Calculations on CdGa$_3$ in P4/mmm with LDA yield a density of states within about 0.2 eV of the Fermi energy of 0.349 states/eV per atom and a Fermi velocity averaged over the Fermi surface of 13.84 10⁵ m/s.
With LDA, we obtain for Au$_2$CuAgIn$_8$ in I4/mmm (remark: doubtful: it includes the strain energy of another functional's geometry) an energy of mixing ΔE$_{mix}$ (reference states: AuCuIn$_4$ and AuAgIn$_4$, both in space group P4/mmm) of 0.447 meV/atom.
Calculations on Ti$_2$CuGe in P4/mmm with HSEsol yield a density of states within about 0.2 eV of the Fermi energy of 0.676 states/eV per atom and a Fermi velocity averaged over the Fermi surface of 3.423 10⁵ m/s.
With PBEsol, we obtain for NbTiGe in I4/mmm a calculated bandgap energy of 0.00 eV.